{"formula": "YIrBi", "sg": "#157", "case": "Sc on the Y site (ScY), substituted fraction x = 1/9", "xc": "PET-OMAD-S (machine-learned potential)", "energy of substitution [eV]": 0.41}
{"formula": "(11-20) MoMnGaC surface", "sg": "#164", "case": "thickness t = 5.9 Å", "xc": "PBEsol", "magnetic moment per atom [μ_B/atom]": 0.56}
{"formula": "MnB2TiO6", "sg": "#148", "case": "Al on the B site (AlB), doped with 7.14% aluminum", "xc": "r²SCAN+rVV10", "total magnetic moment per cell [Bohr magnetons]": 35, "highest spin moment of any atom [Bohr magnetons]": 4.422}
{"formula": "Cs2SnBr4I2", "sg": "#139", "xc": "HSE06", "enthalpy of formation [eV per atom]": -1.31}